Calculated properties

| Crystal | Symmetry | Theory | Mean atomic volume [Å³ per atom] |
|---|---|---|---|
| W2CSi | R-3m, #166 | PBEsol | 13 |